Cu2VS4, P substituting for S in a sheet, 1 in 16 / vdW-DF-cx (remark: doubtful) / E_vac − EF 5.8 eV